Computed values

1. ordered In0.125Ga0.75Al0.125Sb (P1, triclinic), neutral Sb vacancy (V_Sb) (site 3 of 8), 32-site supercell: r2SCAN mean outward shift of the defect site's first shell of neighbours -0.318 Å, largest shift of a host atom 1.136 Å